Simulation summary

a-InZnO (In:Zn = 1:5), Zn atom (bonded to 4 O; 2.64 Å from the defect) at interstitial H (charge +1; as a hydroxyl; nearest metals In at 2.5 Å, Zn at 2.5 Å, Zn at 2.6 Å, Zn at 2.8 Å and Zn at 2.8 Å); DFT-r2SCAN (remark: not checked against measurements; a learned potential made the glass; includes a lasting rearrangement of the glass; without the cell's charged background, about 0.2 eV higher per unit of positive charge; with the core hole its sign may differ); initial-state Zn 1s binding-energy shift (relative to its element's mean in the defect-free film): 0.25 eV; initial-state Zn 1s binding-energy shift (relative to the same atom without the defect): 0.17 eV
ordered Ga0.25Al0.75P (P-43m), substitutional Pd on the Al site (PdAl), chemically ordered alloy; DD-RSH-CAM; emission width at 300 K (electron capture at charge 0): 0.26 eV
W on Ga's site with added F near the interface of amorphous HfO2 on amorphous InGaZnO4, 2.8 Å into the amorphous InGaZnO4 from interface 1; DFT-r2SCAN (remark: one site in one model; its depth differs with its charge; not checked against measurements); binding energy (positive if bound) relative to a free F atom (charge +2 before and after): 4.44 eV
a-GaZnO (Ga:Zn = 5:1), O atom (bonded to 2 Ga and 1 Zn; to 3 Ga and 1 Zn without the defect; 3.21 Å from the defect) at interstitial H (charge -1; as H on metal; nearest metals Zn at 1.7 Å, Ga at 1.7 Å, Ga at 2.6 Å, Ga at 2.6 Å and Ga at 3.3 Å); LAK on r²SCAN geometries (remark: such values missed their lab check; a learned potential made the glass; usually not the lowest form at this charge); quadrupole coupling C_Q of ¹⁷O: -2.67 MHz
ordered Si0.5Ge0.5 (F-43m), silicon recoil atom, primary knock-on atom with 4 bonds to Ge, given 29.7 eV of kinetic energy along [-1 0.15 0.55], 46° from head-on with a bonded neighbor, aimed 1.1 Å wide of the Ge atom 4.5 Å ahead, one 144-atom simulation at 0 K; r²SCAN molecular dynamics; distance of the struck atom from its site (at 413.19 fs): 1.38 Å; distance of the struck atom from its site (at 618.84 fs): 2.50 Å; distance of the struck atom from its site (at 929.35 fs): 2.97 Å; distance of the struck atom from its site (at 1396.23 fs): 1.62 Å
SiO2 on the polar faces of GaN, Si atom (bonded to 2 O at 1.57 to 1.67 Å, 1 N at 1.80 Å and 1 Si at 2.37 Å; 1.5 Å from the defect's centre; 1.0 Å into the amorphous SiO2 from the interface at the N face (000-1) of GaN) at an O vacancy (charge 0; 1.3 Å into the amorphous SiO2 from the interface at the N face (000-1) of GaN) in a stack; DFT-HSE06 (remark: one small model of the interface); intrinsic-atomic-orbital (IAO) charge of Si (ground state): 1.25 e
zircon-type hafnium orthosilicate, complex of substitutional Ti on the Hf site and Si on the Hf site (TiHf–SiHf), charge +1, spin 1/2, about C1 symmetry, nucleus: O with 1 Si at 1.68 Å and 1 Hf at 2.16 Å, with the most spin; DFT-HSE06; isotropic ¹⁷O hyperfine coupling a: -51.6 MHz; axial ¹⁷O hyperfine coupling b (A∥ = a + 2b): -120 MHz; quadrupole coupling eQVzz/h of ¹⁷O: -12.8 MHz; field-gradient asymmetry η: 0.67; net spin on the atom (in its Voronoi cell): 0.769 electrons; net s spin on the atom (in its PAW sphere): 0.012 electrons
gaseous Cr(CO)4(PMe3), name: tetracarbonyl(trimethylphosphine)chromium; B2GP-PLYP-D3(BJ)//ωB97X-D3(BJ) (remark: not checked against measurements; spin-contaminated); adiabatic electron affinity: 1.23 eV; anion vertical detachment energy: 1.62 eV
reaction WBr5(g) + 5/2 H2(g) → W(s) + 5 HBr(g); ωB97M-V with measured sublimation enthalpies (remark: this method missed its lab check); reaction enthalpy at 298 K: -0.21 eV
a-InZnO (In:Zn = 5:1), O atom (neighbours Zn at 2.09 Å (which has 4 O), In at 2.11 Å (5 O), In at 2.16 Å (5 O), In at 2.21 Å (6 O)), defect-free, melt-quenched sample 6; DFT-r2SCAN (remark: not checked against measurements; a learned potential made the glass); initial-state O 1s binding-energy shift (relative to its element's mean in the defect-free film): 0.56 eV
clean (111) surface of rhodium, band of the antisymmetric C-H stretch of CH2 bonded to C and Zn (mixed with the antisymmetric C-H stretch of CH3 bonded to C; one mode per cell) at the reacting site after the step ZnEt2 → ZnEt* + Et*, 1.0 nm² per periodic cell; rev-vdW-DF2 (remark: such values missed their lab check in r2SCAN+rVV10; the product may have lower forms); harmonic wavenumber: 2999 cm-1
reaction SiH3CH3* → CH3* + SiH3* on Ru/Si-terminated CsCl-type RuSi(110) precovered with 8.2 CH3 per nm², slab cell with a surface area of 0.97 nm²; harmonic transition-state theory on rev-vdW-DF2 (remark: this method missed its lab check on clean surfaces' barriers; the saddle has no imaginary mode on a rigid slab; the surface itself rearranges; the layer rearranges into a higher form than its reference, and a lower one may exist; the saddle is mainly another motion than the bond's breaking); log10 of the reaction probability per collision from the gas (300 °C, if the layer doesn't block it): -22.4
a single Al adatom on Ir(110); DFT-PBEsol; distance to the nearest Ir atom (at its lowest site): 2.49 Å; height above the clean surface's outermost atom (at its lowest site): 1.21 Å; Bader charge (at its lowest site): 1.47 e; magnitude of its Hirshfeld spin moment (at its lowest site): 0.00 μB
non-crystalline In–Ga–Zn oxide with [In]:[Ga]:[Zn] = 2:3:1, O atom (bonded to 2 In, 1 Ga and 1 Zn; 3.01 Å from the defect) at an O vacancy (charge 0; the missing O was bonded to 2 In and 2 Ga; nearest metals Ga at 1.6 Å, In at 1.8 Å, In at 2.5 Å, Ga at 2.8 Å and Zn at 2.9 Å); DFT-r2SCAN (remark: not checked against measurements; a learned potential made the glass; with the core hole its sign may differ); initial-state O 1s binding-energy shift (relative to its element's mean in the defect-free film): 0.00 eV; initial-state O 1s binding-energy shift (relative to the same atom without the defect): 0.09 eV
HfO2 (Pca21), Ti on Hf's site next to a vacancy of O, charge -1, spin 1/2, on the O site with 4 Hf at a mean 2.18 Å, about C1 symmetry, nucleus: O with 1 Ti at 2.09 Å and 3 Hf at 2.15 to 2.27 Å, 2.09 Å from the atom with the most spin; DFT-HSE06 (remark: the electron may be partly the host's own); principal ¹⁷O hyperfine value (smallest in size): -0.19 MHz; principal ¹⁷O hyperfine value (middle in size): 3.84 MHz; principal ¹⁷O hyperfine value (largest in size): 5.32 MHz; core-polarization part of the isotropic ¹⁷O hyperfine coupling: -0.34 MHz
(2×1)-reconstructed Ge(100) surface with one Ge–OH and one Ge–H per dimer, all Ge–OH on the same side of the row, F atom (bonded to Ge of the surface; one of 2 alike) of reacted F2 (split into 2 × F (on Ge)), surface coverage 0.78 nm⁻²; r²SCAN on r²SCAN+rVV10 geometries (remark: other products may be lower); Bader charge of F (ground state): -0.71 e; Bader charge of F (with the core hole, counting its charge): 0.01 e; adsorbate's gain of Bader electrons with the core hole (which overstates the charge transfer): 0.30; range of the initial-state F 1s shifts over the like atoms (highest less lowest): 0.30 eV
an O vacancy near the interface of amorphous Y2O3 on amorphous SiO2, 5.3 Å into the amorphous Y2O3 from interface 1, at a site bonded to 3 Y; DFT-HSE06 (remark: one site in one model); net spin moment (charge state +1): 1 μB; shortest distance across the vacancy, Y-Y (charge state +1): 3.59 Å; largest Hirshfeld spin of one atom, on Y (charge state +1): 0.26 μB
silicon-I, Bi on a lattice site (BiSi), charge 0, spin 1/2, about Td symmetry, nucleus: Si with 4 Si at 2.36 Å, 6.8 Å from the atom with the most spin, mean of 4 alike; PBEsol on HSE06 geometries (remark: the cell is far too small for this state; the isotropic part lacks core polarization); isotropic ²⁹Si hyperfine coupling a: -8.14 MHz; axial ²⁹Si hyperfine coupling b (A∥ = a + 2b): -0.10 MHz
aluminum nitride (P6_3mc), ordered alloy with Y substituting for 1 of 4 Al atoms, wurtzite phase, neutral Al3YN4 cell with P3m1 symmetry, Y ordered in complete (0001) layers, under uniaxial tensile stress along [0001]; DFT-r2SCAN (remark: the cell distorts with no load, and only one orientation of that was followed; a plane has slipped, so the cell is no longer wurtzite); strain energy (at 13.8% tensile strain): 208.5 meV/atom; strain energy (at 15% tensile strain): 236.5 meV/atom; strain energy (at 16.2% tensile strain): 266.4 meV/atom
NH2-terminated α-cristobalite SiO2(101) at 4.9 NH2 nm⁻², etch step (*O)3Si(OH) + H2O(g) + H2O(g) → (*O)2Si(OH)2 + *OH + H2O(g) (H2O breaking the Si-O back bond, with a second H2O as the proton's relay), A_cell = 1.63 nm²; HSE06-D3(BJ)//r²SCAN+rVV10 (remark: r2SCAN+rVV10 missed its lab check on barriers; a lower path may exist; the surface is metastable, as it has a lower form); activation barrier (from the adsorbed state): 1.81 eV; transition-state energy (relative to the separated reactants): 0.65 eV; reverse barrier (from the adsorbed products): 0.44 eV
initially bare Ag(111), after adsorbing 4.6 Br per nm², 0.86 nm² cell; r²SCAN+rVV10 (remark: this method missed its lab check on level shifts); work function: 5.49 eV; change in work function from the unmodified surface: 0.99 eV
ScF3(100) (6-fold coordinated site), reaction Sc* + 3 F* + 2 NH3(g) → Sc vacancy + ScF3(NH3)2(g) at a top Sc atom (originally bonded to 6 F), 1.62 nm² slab cell; rev-vdW-DF2//r²SCAN+rVV10 (remark: not checked against measurements; includes a rearrangement of the surface; the vacancy's form may be peculiar to r2SCAN+rVV10); overall reaction energy per atom removed: 1.96 eV
SrZrO3 (perovskite, 8 f.u. cell, 1 Ge in place of Zr), P-1, fully optimized at zero pressure, pseudocubic axes ordered a ≤ b ≤ c, single-domain fixed-cell response at 0 K; r²SCAN+rVV10 with PBEsol's Born charges and ε∞ (remark: this method missed its lab check); lowest principal static permittivity: 31.1; middle principal static permittivity: 31.5; highest principal static permittivity: 51.0
regular C-C bond with added H and OH near the interface of SiO2 on the polar faces of 4H-SiC (model 4), 1.1 Å inside 4H-SiC from interface 1, SiO2/4H-SiC on the (0001) Si face; DFT-HSE06 (remark: one site in one model; a lower structure may be missing; the passivant doesn't stay bonded at the defect; the defect moves or rebonds away from this site; its depth differs with its charge; not checked against measurements); binding energy (positive if bound) relative to a free H atom and a free OH radical (charge -1 before and after): 5.08 eV
Ti on Zr's site in a stack of amorphous ZrO2 between TiN(001) electrodes with 5.2 more O per nm², 2.3 Å from the outermost atomic plane of the electrode at interface 1, coordinated by 1 N and 6 O, 8.6×10¹³ cm⁻²; DFT-PBEsol (remark: one site in one model); number of Bader electrons that the electrode gains from the defect: -0.04; Bader charge of the Ti atom: 2.19 e
dissociation of adsorbed SiH3CH2CHCH2 into adsorbed CH2CHCH2 and SiH3 on Ni/Si-terminated NiSi(010) (lattice parameters b < a < c); harmonic transition-state theory on optB88-vdW//rev-vdW-DF2 (remark: the same calculation in rev-vdW-DF2 missed its lab check on barriers; a pose with a barely broken bond is lower; a much lower path may exist); log10 of the backward rate constant in s⁻¹ (300 °C, per site at unit coverages): 2.9
alpha-gallium(III) nitride, complex of a vacant Ga site and substitutional Fe on the Ga site (VGa–FeGa), N↑ − N↓ equivalent to 6 μB at q = -2 and 5 μB at q = -3, higher-lying local minimum at q = -3; HISS + one-dimensional multiphonon theory with HSE06 coupling (remark: the spin is unsure; such values missed their lab check badly, and real capture can be far faster); direct multiphonon capture cross-section at 300 K (electron capture at charge -2): 3.5e-21 cm²
dissociation of adsorbed Al(N(CH3)2)2Cl into adsorbed Al(N(CH3)2)2 and adsorbed Cl on Al-terminated D0₂₃-ZrAl3(110); optB88-vdW//rev-vdW-DF2 (remark: this method puts whole depositions too far uphill); reaction energy (each species adsorbed separately): 0.15 eV
non-crystalline In–Ga–Zn oxide with [In]:[Ga]:[Zn] = 1:1:2, O atom (bonded to 1 In, 1 Ga and 1 Zn; to 1 In, 1 Ga and 2 Zn without the defect; 3.16 Å from the defect) at interstitial H (charge -1; as H on metal; nearest metals Zn at 1.7 Å, Zn at 1.8 Å, Zn at 2.8 Å, Zn at 3.0 Å and In at 3.0 Å); HSE06 on r²SCAN geometries (remark: such values missed their lab check; a learned potential made the glass; usually not the lowest form at this charge); quadrupole coupling C_Q of ¹⁷O: 3.66 MHz
bare InP(110) following oxygen adsorption, 12.2 × 10¹⁴ cm⁻² O added, removal of one surface atom as InO(g), 1.47 nm² slab cell; HSE06//r²SCAN+rVV10 (remark: not checked against measurements; a rebuilt layer, which a real surface needn't reach; an upper bound); removal energy (at the easiest site found, with any ligands taken from the surface): 5.03 eV
gaseous SnMe3(acac), name: (acetylacetonato)trimethyltin; binary-encounter-Bethe (BEB) theory on G0W0 levels//ωB97X-D3(BJ) (remark: this method missed its lab check); peak total electron-impact ionization cross section: 30.1 Å²
thermal ALD of Ti5Si3 on Si/Ti-terminated Ti5Si3(0001) from Ti(CH3CH(CH3)O)4, then SiH3CH3, doses: 10 Pa for 2 s then 100 Pa for 10 s, with 5 s purges; a mean-field microkinetic model on r²SCAN+rVV10//rev-vdW-DF2 (worse than guessing on published processes) (remark: this model missed its lab check; the model has no sink for the precursor's carbon, so any that stays limits growth; saturation is unsure, as dense layers rebuild the surface; no growth of Ti5Si3, with solid SiO2 favoured; that may be false, as this functional puts deposition too far uphill); net Si growth per cycle (300 °C): 0.00 atoms/nm²; net Ti growth per cycle (300 °C): 0.00 atoms/nm²